DFT results

[PET-MAD, by classical dynamics] RbLi3TiO4 (P-1), element: Li, temperature: 800, vacancies: 2 (remark: an upper limit): log₁₀ of the lithium self-diffusion coefficient (or its upper limit) from molecular dynamics with a universal machine-learning potential at 800 K with 2% of Li sites vacant = -7.43 cm²/s, log₁₀ Li-ion conductivity (or upper bound) at 800 K with 2% Li vacancies from MD with a universal interatomic potential = -2.63 S/cm